Calculated properties

Compound; Space group; Functional; Result
V2TiC3; P21/m; GGA-PBEsol; bulk modulus 309 GPa
NaCuO2 (sodium cuprate(III)); Pnnm; r²SCAN; formation energy -1.13 eV/atom
Ga2Cu3Sc; P63/mmc; r²SCAN; "density 7.20 g/cm³; energy above competing phases 35 meV/atom; cohesive energy 3.88 eV/atom; states at Fermi level 0.30 per eV per atom"
Cu3NiLa2Si4; P-4m2; r²SCAN; "shear modulus 72 GPa; Young's modulus 180 GPa"
CuRbS (11-22) surface; P63/mmc; r²SCAN; surface energy 0.24 J/m2
Nb6Zr (12-30) surface; R-3; r²SCAN; surface energy 2.21 J/m2
Y2Gd2O4TeF2; R-3m; r²SCAN with the gap of HSE06, with independent particles; "film's extinction coefficient k at 193 nm 1.00; film's refractive index n at 193 nm 2.61"
Ti3Nb4MoC8; P-4m2; r²SCAN; net magnetic moment 0.00 μB/atom
InCaTe2; P-3m1; r²SCAN; "plasma frequency along a 2.51 eV; plasma frequency along b 2.51 eV; plasma frequency along c 0.23 eV"
Hf3AlS6; C2/m; r²SCAN+rVV10; "density 6.42 g/cm³; energy above competing phases 93 meV/atom; cohesive energy 5.79 eV/atom; states at Fermi level 0.35 per eV per atom"
InAlO3; Pna21; r²SCAN; computed band gap 2.99 eV
AlGaZnS4; I-4; Meep, on r²SCAN with the gap of HSE06; "wire-grid extinction ratio at 193 nm 34.5 dB; wire-grid transmittance at 193 nm 18 %"
BaSr2BiF4; P4/mmm; r²SCAN; net magnetic moment 0.00 μB/atom
Os3Re (10-10) surface; P63/mmc; r²SCAN; work function 4.89 eV
Hg3As2Se6; I-43m; r²SCAN+rVV10; "shear modulus 9 GPa; Young's modulus 24 GPa"
ZnMgCl4 (011) surface; P21/c; r²SCAN; surface energy 0.09 J/m2